| compound | space group | method | remark | result |
|---|---|---|---|---|
| AgZnGa | C2/m | r2SCAN | - | occupation n_4p per Ga atom 2.6; occupied Ga 4p band centre relative to E<sub>F</sub> -3.38 eV |
| lanthanum platinum oxide (LaPt<sub>2</sub>O<sub>4</sub>) | I4<sub>1</sub>/a, #88 | r2SCAN | - | occupation n_5d per La atom 1.1; occupied La 5d band centre relative to E<sub>F</sub> -4.36 eV; occupation n_4f per La atom 0.2; occupied La 4f band centre relative to E<sub>F</sub> -2.92 eV; occupation n_5d per Pt atom 8.1; occupied Pt 5d band centre relative to E<sub>F</sub> -3.05 eV |
| CuBS<sub>2</sub> | I-42d, #122 | r2SCAN | - | main component V<sub>zz</sub> of the EFG tensor at Cu 3.34 ×10²¹ V/m²; copper electric field gradient (EFG) asymmetry parameter 0.00; magnitude of the Cu quadrupole coupling constant 17.8 MHz; highest Cu NQR frequency 8.88 MHz; main component V<sub>zz</sub> of the EFG tensor at B 0.014 ×10²¹ V/m²; boron electric field gradient (EFG) asymmetry parameter 0.00 |
| magnesium nickel iridium germanide (Mg<sub>2</sub>NiIrGe<sub>2</sub>) | Ibam, #72 | r2SCAN | - | formation energy from the elements -0.4 eV per atom |
| La<sub>3</sub>PN<sub>5</sub> | I4/mcm, #140 | r2SCAN | - | plasma frequency 2.01 eV; root-mean-square Fermi velocity 2.61 ×10⁵ m/s; bulk resistivity × electron mean free path 35.2 ×10⁻¹⁶ Ω m²; smallest principal plasma frequency 1.58 eV; largest intraband plasma frequency 2.19 eV; ρλ product along the best axis 32.4 ×10⁻¹⁶ Ω m² |
| zirconium niobium silicide (ZrNb<sub>2</sub>Si) | Cmcm, #63 | r2SCAN | - | plasma frequency 3.06 eV; root-mean-square Fermi velocity 2.95 ×10⁵ m/s; bulk resistivity × electron mean free path 17.0 ×10⁻¹⁶ Ω m²; smallest principal plasma frequency 2.61 eV; largest intraband plasma frequency 3.29 eV; ρλ product along the best axis 14.5 ×10⁻¹⁶ Ω m² |
| La-Ru-Ir compound La<sub>4</sub>RuIr<sub>2</sub> | C2/m, #12 | r2SCAN | - | formation energy from the elements -0.6 eV per atom |
| sodium protactinium sulfide (Na<sub>5</sub>PaS<sub>5</sub>) | C2/m, #12 | r2SCAN | - | mean Bader basin volume V<sub>Bader</sub> of Na 9.9 Å^3; mean Bader basin volume V<sub>Bader</sub> of Pa 18.8 Å^3; mean Bader basin volume V<sub>Bader</sub> of S 37.4 Å^3 |
| yttrium magnesium sulfide (Y<sub>4</sub>MgS<sub>2</sub>) | Cmcm, #63 | r2SCAN+rVV10 | - | DOS at the Fermi level 0.62 per eV per atom |
| Y2VIr3 | R-3m | r2SCAN | metallic, and in good metals electrons carry most of the heat | κ<sub>e</sub> (Wiedemann–Franz, 300 K) 43 W/mK; ratio of bulk to shear moduli (K/G) 2.47; longitudinal speed of sound 4.77 km s⁻¹; shear-wave speed c<sub>s</sub> 2.44 km s⁻¹; Debye sound velocity v<sub>D</sub> 2.74 km s⁻¹; characteristic Debye temperature Θ 313 K; lower limit of lattice thermal conductivity 0.79 W/mK |
| SeBr<sub>2</sub>Cl<sub>3</sub>F<sub>6</sub> | C2/m, #12 | r2SCAN+rVV10 | - | intensity reflection coefficient at 450 nm 28 %; intensity reflection coefficient at 550 nm 29 %; intensity reflection coefficient at 633 nm 32 %; intensity reflection coefficient at 650 nm 34 % |
| indium sulfide (In<sub>5</sub>S<sub>7</sub>) | C2/m, #12 | r2SCAN | - | average Bader charge of In 1.35 e; average Bader charge of S -0.96 e |